Simulation summary

According to r²SCAN on HSE06 geometries, a substitutional Ag impurity at the Zn site (Ag_{Zn}) in B4 zinc oxide (charge 0, spin 1/2, about C3v symmetry, nucleus: Zn with 4 O at 1.96 to 2.00 Å, 3.26 Å from the atom with the most spin, mean of 3 alike) (remark: the isotropic part lacks core polarization) has a ⁶⁷Zn Fermi contact parameter a of -7.22 MHz and an axial component (A∥ − A_iso)/2 of the ⁶⁷Zn hyperfine tensor of -0.93 MHz.